LDA predicts that trigonal SnAsBr in P3m1 has a heat of formation of -0.3 eV/atom.
r2SCAN gives trigonal In2Al4As4BiP in P3m1 (P = 1.5 GPa) a DOS within ~0.4 eV of E_F of 0.126 states/eV per atom.